Calculated properties

Compound  Space group  Case  Functional  Remark  Surface energy per unit area [J m-2]
Bi4Pt4O13  F-43m  (311) surface  r2SCAN  -  1.0
GeSnTe2Th2  P4/nmm, #129  (001) face  r2SCAN  -  0.3
CuBS2  R3c  (01-12) surface  r2SCAN  perhaps lowered by a distortion  0.1
Ir3OTa5  P6_3/mcm, #193  (11-22) face  r2SCAN  -  2.5
CN5Na3  Pm-3m, #221  (211) face  r2SCAN  may be polar  0.5
In3ScSe10Ti2  C2/m, #12  (151) face  r2SCAN+rVV10  -  0.5
Nb8Zr  P-31m, #162  (11-20) face  r2SCAN  -  2.3
BeN2W  P6_3mc, #186  (0001) face  r2SCAN+rVV10  may be polar  2.7
Co3Fe10Si11  P3, #143  (10-12) face  r2SCAN  -  2.2
Cs4PoRb4  I4/m, #87  (310) face  r2SCAN  perhaps lowered by a distortion  0.1
Rb2Mo3O10  C2/c  (100) surface  r2SCAN  -  0.2
Ba2Ru3O9  I23  (111) surface  r2SCAN  -  1.0